DFT results

trigonal Cr$_2$FeO$_8$Sr in P$\bar{3}$m1, uniaxial strain ∥ [11$\bar{2}$0]: -1% by DFT-r2SCAN => average transverse strain 0.371 %
rhombohedral CuNiYZn in R3m, uniaxial strain ∥ [11$\bar{2}$0]: -2% by DFT-r2SCAN => average transverse strain 0.710 %
trigonal elemental sulfur in P3$_2$21, uniaxial strain ∥ [0001]: +0.5% by HSE06+D3 => average transverse strain -0.111 %
rhombohedral Ni$_3$Ti$_2$V in R$\bar{3}$m, uniaxial strain ∥ [1$\bar{1}$00]: -2% by DFT-r2SCAN => average transverse strain 0.574 %
Fe3Ir2Ni5 in P3m1, +3% uniaxial strain along [0001] by DFT-PBEsol => average transverse strain -0.594 %
Ni3P in I-4, -1.2% uniaxial strain along [001] by DFT-r2SCAN => average transverse strain 0.478 %
tetragonal Cl$_5$Cs$_2$Tl in I4mm, uniaxial strain ∥ [110]: -0.75% by DFT-HSE06 => average transverse strain 0.253 %
MnFe4Al3 in P4/mmm, +1% uniaxial strain along [001] by DFT-PBEsol => average transverse strain -0.328 %
tetragonal CrTa$_2$ in I4/mmm, uniaxial strain ∥ [110]: +0.5% by DFT-r2SCAN => average transverse strain -0.222 %
rhombohedral CCl$_2$Lu$_2$ in R$\bar{3}$m, uniaxial strain ∥ [1$\bar{1}$00]: -1% by r2SCAN+D3(BJ) => average transverse strain 0.168 %
hexagonal BiP$_2$Sc$_3$ in P6$_3$/mmc, uniaxial strain ∥ [0001]: -3% by DFT-r2SCAN => average transverse strain 1.071 %
3R-copper aluminum dioxide, uniaxial strain ∥ [0001]: -1% by DFT-HSE06 => average transverse strain 0.233 %